Task: estimate the r²SCAN molecular dynamics result for one impact of a neutral 15 eV Ar atom on two-dimensional MoS2 monolayer (incident along the normal, on a line that passes 1.44 Å from S at the top and 1.89 Å from S at the top, slab at 0 K, depths below the host's highest atom, negative above it) (remark: one trajectory, not a mean).
Answer: slab kinetic energy at 70.3 fs 4.14 eV, slab kinetic energy at 88.2 fs 2.81 eV, slab kinetic energy at 101.4 fs 3.56 eV, slab kinetic energy at 113.9 fs 3.73 eV, slab kinetic energy at 126.2 fs 3.68 eV and slab kinetic energy at 170 fs 4.79 eV

Q: What does r²SCAN molecular dynamics give for one impact of a neutral 50 eV Ar atom on pristine monoclinic HfO2(-111) (incident along the normal, aimed at a point 0.1 Å from the highest atom, which is O, on a line that passes 0.10 Å from O at the top and 1.82 Å from Hf 0.9 Å below the top, slab at 0 K, depths below the host's highest atom, negative above it) (remark: one trajectory, not a mean)?
A: The slab kinetic energy at 0.8 fs is 0.00 eV, the slab kinetic energy at 5 fs is 0.00 eV, the slab kinetic energy at 9.2 fs is 0.04 eV, the slab kinetic energy at 13.6 fs is 1.65 eV, the slab kinetic energy at 19.2 fs is 10.49 eV and the slab kinetic energy at 20.4 fs is 12.78 eV.

Q: What does r²SCAN molecular dynamics give for one impact of a neutral 8 eV He atom on pristine W(100) (incident along the normal, on a line that passes 1.65 Å from W at the top and 1.80 Å from W at the top, slab at 0 K, depths below the host's highest atom, negative above it) (remark: one trajectory, not a mean)?
A: The slab kinetic energy at 0.7 fs is 0.00 eV, the slab kinetic energy at 4 fs is 0.00 eV, the slab kinetic energy at 7.4 fs is 0.00 eV, the slab kinetic energy at 11 fs is 0.00 eV, the slab kinetic energy at 15 fs is 0.01 eV and the slab kinetic energy at 21.4 fs is 0.15 eV.

Task: estimate the r²SCAN molecular dynamics result for one impact of a neutral 6.8 eV Xe atom on bare Pt(111) (incident at 30° from the normal, on a line that passes 1.75 Å from Pt at the top and 1.50 Å from Pt at the top, slab at 0 K, depths below the host's highest atom, negative above it) (remark: one trajectory, not a mean).
Answer: slab kinetic energy at 401.5 fs 1.78 eV

Q: What does r²SCAN molecular dynamics give for one impact of a neutral 5 eV H atom on bare Si(100) p(2x2) slab with tilted dimers (incident along the normal, on a line that passes 1.79 Å from Si at the top and 0.84 Å from Si 1.4 Å below the top, slab at 0 K, depths below the host's highest atom, negative above it) (remark: the total energy wasn't well conserved; one trajectory, not a mean)?
A: The slab kinetic energy at 0.3 fs is 0.00 eV, the slab kinetic energy at 2.3 fs is 0.00 eV, the slab kinetic energy at 4.2 fs is 0.00 eV, the slab kinetic energy at 6.1 fs is 0.01 eV, the slab kinetic energy at 7.9 fs is 0.02 eV and the slab kinetic energy at 9.8 fs is 0.04 eV.

Q: What does r²SCAN molecular dynamics give for one impact of a neutral 5 eV Ar atom on (0001) face of graphite (incident at 60° from the normal, on a line that passes 1.80 Å from C at the top and 0.95 Å from C at the top, slab at 0 K, depths below the host's highest atom, negative above it) (remark: the total energy wasn't well conserved; one trajectory, not a mean)?
A: The slab kinetic energy at 72.8 fs is 0.42 eV, the slab kinetic energy at 88.4 fs is 0.58 eV, the slab kinetic energy at 104 fs is 0.53 eV, the slab kinetic energy at 119.6 fs is 0.57 eV, the slab kinetic energy at 150.7 fs is 0.54 eV and the slab kinetic energy at 166.3 fs is 0.59 eV.